First-principles data

Q: What does DFT-LDA give for the strontium hafnium bismuth antimonide SrHfBi₄Sb₂ (space group P4̄m2) (remark: doubtful: the cell and its end members may not have kept one structure)?
A: The energy of mixing from SrHfBi6 and SrHfSb6 in the P4/mmm structure is -7.292 meV/atom.